With PBEsol, we obtain for Pb substituting for Sn in Rh7Sn [Fm-3m] (1 in 4) an average DOS within approximately ±0.4 eV of the Fermi level of 1.105 states/eV per atom.
Calculations on a neutral vacant zirconium site ($\mathrm{Va_{Zr}}$) (site 2 of 2) in zirconium gold tin carbide Zr$_4$AuSnC$_2$ [P$\bar{6}$m2] (32-atom host supercell) with HISS yield an average DOS within approximately ±0.4 eV of the Fermi level of 0.386 states/eV per atom.
With r²SCAN+D3(BJ), we obtain for SnHfSe$_2$Te$_2$ [P3m1] an average DOS within approximately ±0.4 eV of the Fermi level of 0.167 states/eV per atom.
Calculations on the Sr-Mg-In compound SrMgIn$_3$ [I$\bar{4}$m2] with HSE12s yield an average DOS within approximately ±0.4 eV of the Fermi level of 0.232 states/eV per atom.
Calculations on Zr3CN [Imm2] with AM05 yield an average DOS within approximately ±0.4 eV of the Fermi level of 0.435 states/eV per atom.
Calculations on In substituting for Pd in PdTe5 [P2/m] (1 in 4) with r2SCAN yield an average DOS within approximately ±0.4 eV of the Fermi level of 0.425 states/eV per atom.
Calculations on the Y-Pt-Cu compound Y$_4$PtCu$_3$ [Pmm2] with LDA yield an average DOS within approximately ±0.4 eV of the Fermi level of 0.778 states/eV per atom.
Calculations on La substituting for Y in YFe2Ga2C [P4/mmm] (1 in 4) with r2SCAN yield an average DOS within approximately ±0.4 eV of the Fermi level of 0.547 states/eV per atom.